When Hf3Co2CuInSb2 in P3m1 is calculated with DFT-r2SCAN, the volumetric mass density is 10.62 g/cm^3 and the cohesion energy is 4.95 eV/atom.
We ran DFT-r2SCAN on orthorhombic titanium dioxide (TiO2) in Pbcn and found that its shear modulus of elasticity is 112 GPa and its Young modulus is 287 GPa. When TiO2 (phase not stated) is measured, the Young's modulus is 284.2 GPa (ceramic, pore-free). When TiO2 (tetragonal) is measured, the shear modulus is 113 GPa (293 K, polycrystal average from single-crystal data).